When the reaction [C8H17O3P]H* + Ru(EtCp)2 → [C8H17O3P]Ru(EtCp)* + EtCpH (Ru(EtCp)2 = bis(ethylcyclopentadienyl)ruthenium) at a full inhibitor layer of octylphosphonic acid (bound by OctPO3H2 + OH* → PC8H18O3* + H2O; 0.7 per nm²) on amorphous SiO₂ with a methylated surface, used as a model of SiOCH, having 2.8 Si-CH₃ and 1.4 OH per square nanometer (1.45 nm² surface unit cell, gas-phase pressure of 10 Pa) is calculated with transition-state theory on ωB97M-V//r²SCAN+rVV10 (remark: not checked against measurements; one patch of a glass that a learned potential made; the separated products may be too high; the slab may have a lower form; with estimated vibrations), the Arrhenius activation energy for desorption of the gaseous product at 250 °C is 1.55 eV and the log10 of the first-order rate constant for desorption of the gaseous product in s⁻¹ at 250 °C is 4.3.